Computed values

compound & space group & theory & lowest optical phonon frequency at Γ (imaginary shown as negative) [1/cm] \\
\hline
Mg$_{2}$FeH$_{6}$ & #225 & DFT-PBEsol & 222.1 \\